| Crystal | Space group | System | Theory | On-site force constant (stiffest axis, with all other atoms held) [eV/Å²] | On-site force constant (middle axis, with all other atoms held) [eV/Å²] | On-site force constant (softest axis, with all other atoms held) [eV/Å²] |
|---|---|---|---|---|---|---|
| diamond cubic Si | Fd-3m | Te on Si's site next to interstitial C, charge +2, C1 symmetry, atom: the defect's C, with 4 Si as neighbours | DFT-r2SCAN | 25.9 | 17.6 | 8.59 |
| 4H-SiC | P6₃mc, no. 186 | native carbon interstitial, 4H polytype, charge +2, Cs symmetry, atom: the defect's C, with 1 C and 2 Si as neighbours | DFT-r2SCAN | 70.6 | 18.7 | 7.94 |
| monoclinic HfO₂ | - | hydrogen-carbon pair (Hᵢ–C_O), charge +1, at a 3-fold site of O, C1 symmetry, atom: the defect's C, with 1 H, 1 O and 3 Hf as neighbours | DFT-r2SCAN | 41.9 | 25.8 | 11.0 |